Calculations on ordered Ta0.4Nb0.6Re (110) [P4/mmm] with r2SCAN yield a work function φ of 4.71 eV.